DFT results

[r²SCAN+D3] HfS3 (P2_1/m, no. 11): energy of formation = -1.40 eV per atom
[r²SCAN+rVV10] InTaSe2 (P-6m2): energy of formation = -0.72 eV per atom
[r²SCAN] CaMg2Ni2 (I4/mmm, no. 139): density = 3.62 g/cm³, energy above competing phases = 106 meV/atom, cohesive energy = 3.00 eV/atom, states at Fermi level = 0.46 per eV per atom
[r²SCAN] TiAlSi (Cmcm, no. 63): density = 3.84 g/cm³, energy above competing phases = 55 meV/atom, cohesive energy = 4.81 eV/atom, states at Fermi level = 0.37 per eV per atom
[r²SCAN+rVV10] Hg2SnF6 (P-1, no. 2): volume = 16.0 Å³ per atom
[r²SCAN+rVV10] CsK2Au3Sb2 (R-3m, no. 166): volume = 31.1 Å³ per atom
[r²SCAN] LuNi2Ge2 (I4/mmm, no. 139): root-mean-square Fermi velocity = 5.05 10⁵ m/s
[an optimally tuned hybrid (PBE-based, with a spin-orbit correction)] paratellurite (TeO2): computed excess of the least direct gap over the band gap, by the optimally tuned hybrid = 0.06 eV